Simulation summary

formula; case; functional; remark; result
Ge (Fd-3m) substitutionally doped with 1.4×10²¹ cm⁻³ Sb (3.12 at.%); ordered array of charge-neutral dopants, undoped r2SCAN cell parameters, dopant point group -43m; r²SCAN; not checked against measurements; "average bond length around Sb 2.631 Å; Sb offset from the regular lattice position 0.00 Å; mean NN distance d_NN of the replaced atom (undoped host) 2.458 Å"
3C-SiC (F-43m) with Sb on 3.12% of the C sites (1.5×10²¹ cm⁻³); periodic array of neutral dopants, at the undoped r2SCAN lattice, site symmetry -43m; r²SCAN; not checked against measurements; "average bond length around Sb 2.307 Å; Sb offset from the regular lattice position 0.00 Å; mean NN distance d_NN of the replaced atom (undoped host) 1.887 Å"
4H-SiC:Sb (P63mc, [Sb] = 1.0×10²¹ cm⁻³, 2.08% of C sites); periodic array of neutral dopants, site beside 4 Si (hexagonal), at the undoped r2SCAN lattice, site symmetry 3m; r²SCAN; "not checked against measurements; another form is close in energy, and other methods may prefer it"; "average bond length around Sb 2.320 Å; smallest first-neighbour distance around antimony 2.318 Å; largest distance from Sb to a nearest neighbor 2.324 Å; Sb offset from the regular lattice position 0.01 Å; mean NN distance d_NN of the replaced atom (undoped host) 1.886 Å; mean linear eigenstrain of the cell 0.771 %"